Simulation summary

ErCoC<sub>2</sub> (Amm2, orthorhombic)
functional: DFT (r2SCAN)
enthalpy of formation: -0.42 eV/atom

Al3InC3 (R-3m), random alloy
functional: DFT (r2SCAN)
enthalpy of formation: 0.13 eV/atom

Pb<sub>x</sub>In<sub>1−x</sub>Te (x = 0.5) (Fm-3m, cubic), random substitutional alloy
functional: r2SCAN+rVV10
enthalpy of formation: -0.41 eV/atom

LuV0.75As0.25O4 (I41/amd), random alloy
functional: DFT (r2SCAN)
enthalpy of formation: -3.08 eV/atom

niobium gallium carbide MAX phase (P6<sub>3</sub>/mmc, hexagonal)
functional: DFT (r2SCAN)
enthalpy of formation: -0.60 eV/atom

EuSi<sub>2</sub>O<sub>2</sub>N<sub>2</sub> (P1, triclinic)
functional: DFT (r2SCAN)
enthalpy of formation: -2.29 eV/atom

Ti<sub>x</sub>V<sub>1−x</sub>Au<sub>4</sub> (x = 0.5) (I4/m, tetragonal), random substitutional alloy
functional: DFT (r2SCAN)
enthalpy of formation: -0.20 eV/atom

Zr<sub>3</sub>NbC<sub>4</sub> (R-3m, rhombohedral)
functional: DFT (r2SCAN)
enthalpy of formation: -0.92 eV/atom